Computed values

| crystal | symmetry | functional | volume [A^3/atom] |
|---|---|---|---|
| Ta2Bi | P4/nmm | DFT (r2SCAN) | 23.0 |
| K2 Mg1 S4 Si1 | I-42m | r2SCAN+rVV10 | 22.9 |